pristine (100) surface of TiN, reaction MoCl5 → MoCl4* + Cl*, 1.16 nm² supercell
functional: r2SCAN+rVV10
transition-state Bader charge of the reacting Ti atom: 1.79 e
transition-state Bader charge of the reacting Mo atom: 1.38 e
transition-state Bader charge of the reacting Cl atom: -0.67 e

Co(0001) with one atom added on the surface, reaction Co* + 2 HCl(g) + 2 CO(g) → CoCl2(CO)2(g) + H2(g) at the added Co atom (originally bonded to 3 Co), 1.31 nm² surface cell
functional: rev-vdW-DF2//r2SCAN+rVV10
remark: not checked against measurements; another spin state is close in energy
overall reaction energy per atom removed: -1.91 eV

alpha-Al2O3 (R-3c, rhombohedral), Ge interstitial, in the most stable geometry along its diffusion pathway
functional: r2SCAN
remark: a rival form or path lies close; not checked against measurements
lowest principal value of the force dipole tensor at defect charge q = +4, Fermi level at the top of the valence band (positive when it dilates the crystal): 9.2 eV
intermediate principal value of the elastic dipole tensor (positive = expansive) for charge state +4, Fermi level at the VBM: 10.9 eV
largest elastic dipole eigenvalue at charge +4, Fermi energy at the valence-band maximum (positive if the lattice expands): 62.1 eV

CoCl2 (10-14) surface, ligand transfer Cl* + Zn(C2H5)2 → C2H5* + ZnCl(C2H5), which hands C2H5 to a top Co atom (originally bonded to 5 Cl), 1.49 nm² surface cell
functional: rev-vdW-DF2//r2SCAN+rVV10
remark: r2SCAN+rVV10 missed its lab check on barriers; a lower path may exist; a spin crossing wasn't calculated; its electronic state is in doubt
transition-state energy relative to the adsorbed products: 1.13 eV
overall barrier including desorption (largest rise from any state to a later one): 1.00 eV

ScCo2Si2 (I4/mmm), (001) top surface, current in that plane and perpendicular to [100], single crystal with fully diffuse surfaces
functional: r2SCAN + a Boltzmann size-effect model
remark: not checked against measurements; its bulk resistivity comes from a calculation that missed its lab check
square-wire resistivity at 295 K and 5 nm linewidth: 57.9 μΩ-cm
square-wire resistivity at 295 K and 10 nm linewidth: 38.5 μΩ-cm
square-wire resistivity at 295 K and 20 nm linewidth: 28.3 μΩ-cm

an isolated pair of neutral V atoms, lowest electronic state found, spin-unrestricted
functional: scalar-relativistic r2SCAN
number of excess majority-spin electrons at a distance of 1.2 Å: 0.00
number of excess majority-spin electrons at a distance of 1.3 Å: 2
number of excess majority-spin electrons at a distance of 1.4 Å: 2
number of excess majority-spin electrons at a distance of 1.5 Å: 2

BeTe (F-43m), slip by 1/2[1-10] on (110)
functional: r2SCAN
remark: not checked against measurements; the true top may lie between two points
γ_usf, relaxed parallel as well as perpendicular to the slip plane: 854 mJ/m²
fraction of the full slip at which the generalized stacking fault energy peaks, also relaxed laterally: 0.5

Ne + Re system (two neutral atoms in free space), energies in the center-of-mass system, collision at zero impact parameter, lowest state found
functional: scalar-relativistic MP2
remark: not checked against measurements
internuclear separation at closest approach for E = 300 eV: 0.721 angstrom

clean Ru(0001), surface Ru atom (bonded to 9 Ru, and to Mo of the adsorbate; 0.1 Å below the adsorbate-free surface's top heavy atom) beside intact adsorbed MoCl5, at a coverage of 0.99/nm²
functional: RPBE ΔSCF on r2SCAN+rVV10 geometries
remark: its lab check passed, but had no case like this
Ru 3d5/2 binding energy (referenced to the Fermi level, calibrated to one measured line): 279.75 eV
ΔE_B(Ru 3d5/2) relative to the substrate line: -0.25 eV

4H-SiC(0001), with one H on each top Si atom, reaction Si-H* + HfCl4 → Si-Cl* + HfHCl3, 0.98 nm² cell, gas at 10 Pa
functional: transition-state theory on optB88-vdW//r2SCAN+rVV10
remark: r2SCAN+rVV10 missed its lab check on sticking probabilities; on the hexagonally stacked one of this polytype's two terraces
Arrhenius activation energy of the reaction from the adsorbed state at 250 °C: 1.60 eV
log10(k/s⁻¹) from the adsorbed state at 250 °C: -3.6
base-10 logarithm of the reactive sticking coefficient, 250 °C: -16.5

gas-phase ion-pair formation e⁻ + InHEt2 → InEt2⁺ + H⁻ + e⁻
functional: PBE0-D3(BJ)//ωB97X-D3(BJ)
remark: not checked against measurements
thermochemical onset at 0 K: 7.91 eV

cyclo[CH2CH2CH2CHCH](ads) → cyclo[CH2CH2CHCHCH](ads) + H(ads) over Si-terminated NbSi2 (10-12)
functional: harmonic transition-state theory on RPBE//rev-vdW-DF2
remark: the barrier may be too low, as DFT didn't follow the whole path
log10(k_f/s⁻¹) at 200 °C: 4.0
log10(k_f/s⁻¹) at 300 °C: 5.6
log10(k_f/s⁻¹) at 400 °C: 6.7
log10 of the reverse reaction rate per site in s⁻¹ at unit coverages and 300 °C: 5.7
log10 of the reactive sticking probability at 300 °C: -12.2